Calculations on the silicon–nitrogen complex (Si_Y–N_O) in C-type Y2O3 (C1 geometry, q = 0) with DFT-r2SCAN yield a bond length N-Si (at the defect) of 1.739 Å, a mean distance from Si to 3 O neighbours (for the defect's Si) of 1.724 Å and a net spin moment of 0 μB.